First-principles data

Within HSE, CdGaSbS in R3m is found to have a calculated smallest direct gap of 0.934 eV.
Within HSE, tetragonal RbNaS in P4/nmm (in the CsNaS lattice) is found to have a calculated smallest direct gap of 3.067 eV.
Within HSE, tetragonal silicon disulfide in I-42d (uniaxially strained by -3% along [001]) is found to have a calculated smallest direct gap of 4.320 eV.
Within HSE, monoclinic Cu2Al2SeSTe2 in C2 (uniaxially strained by +1.5% along [010]) is found to have a calculated smallest direct gap of 1.792 eV.
Within LDA, Al5N2P2As in Imm2 is found to have a calculated smallest direct gap of 1.522 eV.
Within mTASK, monoclinic BeMg3SeTeS2 in Cm (uniaxially strained by +1.6% along [010]) is found to have a calculated smallest direct gap of 5.169 eV.
orthorhombic Al5PAsSb3 in Imm2 (under an applied pressure of 1 GPa) was studied in SCAN, where its calculated smallest direct gap equals 1.175 eV.
Within GW (G₀W₀@r²SCAN), orthorhombic Ba2SrCdS4 in Cmmm is found to have a calculated smallest direct gap of 2.642 eV.
Within DD-PBE0, CsKRb2Li4Te4 in I4mm (+1.5% biaxial strain in the (001) plane) is found to have a calculated smallest direct gap of 3.715 eV.
Within rMS-RPBEl, NbGaF6 in P312 (+1.6% biaxial strain in the (0001) plane) is found to have a calculated smallest direct gap of 4.204 eV.
Within DD-r²SCANH, monoclinic SnPbHgO2Cl2 in Cm is found to have a calculated smallest direct gap of 3.615 eV.
cubic Cs2NaAlBr6 in Fm-3m was studied in HSE, where its calculated smallest direct gap equals 3.804 eV, its shear modulus (Hill average) equals 9.90 GPa, its Young's modulus (Hill average) equals 24.92 GPa, its elastic constant C11 equals 30.90 GPa, its elastic constant C12 equals 10.45 GPa and its elastic constant C44 equals 9.68 GPa.
rhombohedral Ca2SSe in R-3m ((0001) plane strained biaxially by +1.5%) was studied in WC, where its calculated smallest direct gap equals 2.891 eV.
orthorhombic CdZn2SSe2 in Imm2 was studied in TASK, where its calculated smallest direct gap equals 2.523 eV.
BiSb3SeTe5 in Cm was studied in LDA (remark: doubtful: the gap is so narrow that the bands may be crossed or inverted), where its calculated smallest direct gap equals 0.049 eV.
Within LDA, CaBeF4 in I41/a (+1.8% shear strain between [110] and [001]) is found to have a calculated smallest direct gap of 7.787 eV.
Within HSE, cubic lead(IV) sulfide in Fd-3m (in the SnS2 lattice) is found to have a calculated smallest direct gap of 0.976 eV.
Within GLLB-SC, trigonal CdBe7S5Se3 in P3m1 ((0001) plane strained biaxially by +1%) is found to have a calculated smallest direct gap of 3.541 eV.
Within HSE, cubic Hg3CdS4 in P-43m is found to have a calculated smallest direct gap of 0.811 eV.
Within HSE, V2MoO8 in Cmm2 (-1% uniaxial strain along [100]) is found to have a calculated smallest direct gap of 2.719 eV.
trigonal SrZn2As2 in P-3m1 (in the SrZn2P2 lattice) was studied in HSE06@PBE, where its calculated smallest direct gap equals 1.480 eV.
rhombohedral ScInS2 in R-3m (under biaxial strain of -1.5% in the (0001) plane, other dimensions fixed) was studied in GGA-PBEsol, where its calculated smallest direct gap equals 1.090 eV.
orthorhombic PbSi5C6 in C222 was studied in HSE, where its calculated smallest direct gap equals 2.512 eV.
monoclinic Cu2InAlO4 in C2/m was studied in GW (G₀W₀@HSE06), where its calculated smallest direct gap equals 3.145 eV.